Compound; Method; Remark; E_rel (reference: bulk monoclinic P21/c) [meV per cation]
bulk antipolar orthorhombic (Pbca) Hf0.5Zr0.5O2; one-shot HSE06 on r2SCAN+rVV10 orbitals and geometries; not checked against measurements; 54.8
bulk polar orthorhombic (Pmn21) HfO2; r2SCAN on r2SCAN+rVV10 geometries; not checked against measurements; 125.0
bulk polar orthorhombic (Pca21) ZrO2; one-shot HSE06 on r2SCAN+rVV10 orbitals and geometries; not checked against measurements; 62.4